Calculated properties

When trigonal Hf2TaV3C4 (space group P-3m1) is calculated with MACE-MPA-0 (machine-learned potential), the elastic tensor component C11 is 320.1 GPa, the elastic tensor component C12 is 93.16 GPa, the elastic tensor component C13 is 88.47 GPa, the elastic tensor component C33 is 381.6 GPa and the elastic tensor component C44 is -319.6 GPa. As measured, N (Pa-3) has a C11 of 2.8 GPa (α, 10 K), a C12 of 2 GPa (α, 15 K, ultrasonic) and a C44 of 1.35 GPa (α, 10 K). When α-N (space group Pa-3) is calculated with r²SCAN+D3(BJ) (remark: doubtful: the cell is unstable against strain in DFT), the elastic tensor component C11 is -2.27 GPa, the elastic tensor component C12 is 5.02 GPa and the elastic tensor component C44 is 0.90 GPa. When trigonal SrCa3Ag4 (space group P3m1) (same cell size and shape as SrCa3Cu4) is calculated with PET-OMat-S (machine-learned potential), the elastic tensor component C11 is 49.01 GPa, the elastic tensor component C12 is 44.92 GPa, the elastic tensor component C13 is 46.79 GPa, the elastic tensor component C33 is 38.85 GPa and the elastic tensor component C44 is 16.83 GPa. We ran PET-OMAD-S (machine-learned potential) on In3PtAu2 (space group P4/mmm) and found that its elastic tensor component C11 is 114.2 GPa, its elastic tensor component C12 is 97.27 GPa, its elastic tensor component C13 is 98.29 GPa, its elastic tensor component C33 is 162.3 GPa and its elastic tensor component C44 is 17.30 GPa. When hexagonal LuBr3 (space group P6_3/m) is calculated with PBEsol, the elastic tensor component C11 is 4.17 GPa, the elastic tensor component C12 is 5.78 GPa, the elastic tensor component C13 is 10.58 GPa, the elastic tensor component C33 is 88.61 GPa and the elastic tensor component C44 is 11.21 GPa. When tetragonal FePt3Zn2 (space group P4/mmm) is calculated with HSE06 (remark: doubtful: the cell is unstable against strain in DFT), the elastic tensor component C11 is 166.2 GPa, the elastic tensor component C12 is 234.9 GPa, the elastic tensor component C13 is 139.9 GPa, the elastic tensor component C33 is 325.8 GPa and the elastic tensor component C44 is 79.53 GPa. When cubic NbMnPtAl (space group F-43m) is calculated with MACE-MPA-0 (machine-learned potential) (remark: doubtful: the cell is unstable against strain in DFT), the elastic tensor component C11 is 148.5 GPa, the elastic tensor component C12 is 154.0 GPa and the elastic tensor component C44 is 72.10 GPa. We ran PET-MAD-S 1.6 (machine-learned potential) on trigonal SrCu2CdSb2 (space group P-3m1) and found that its elastic tensor component C11 is 106.1 GPa, its elastic tensor component C12 is 47.13 GPa, its elastic tensor component C13 is 35.53 GPa, its elastic tensor component C33 is 67.79 GPa and its elastic tensor component C44 is 5.15 GPa. When tetragonal Re3Ge (space group I4/mmm) is calculated with PET-OMat-S (machine-learned potential) (remark: doubtful: the cell is unstable against strain in DFT), the elastic tensor component C11 is 271.8 GPa, the elastic tensor component C12 is 332.4 GPa, the elastic tensor component C13 is 263.2 GPa, the elastic tensor component C33 is 303.4 GPa and the elastic tensor component C44 is 22.10 GPa. When rhombohedral Mn7Co (space group R-3m) is calculated with SevenNet-0 (machine-learned potential), the elastic tensor component C11 is 243.7 GPa, the elastic tensor component C12 is 154.0 GPa, the elastic tensor component C13 is 127.2 GPa, the elastic tensor component C33 is 314.4 GPa and the elastic tensor component C44 is 16.83 GPa. We ran PET-MAD-S 1.6 (machine-learned potential) on SnC8Si3 (space group P3m1) and found that its elastic tensor component C11 is 488.8 GPa, its elastic tensor component C12 is 126.5 GPa, its elastic tensor component C13 is 10.79 GPa, its elastic tensor component C33 is 254.7 GPa and its elastic tensor component C44 is -27.86 GPa. When ZnPbH6 (space group R-3m) is calculated with PET-OMat-S (machine-learned potential), the elastic tensor component C11 is 51.76 GPa, the elastic tensor component C12 is 56.16 GPa, the elastic tensor component C13 is 25.31 GPa, the elastic tensor component C33 is 58.82 GPa and the elastic tensor component C44 is 19.05 GPa.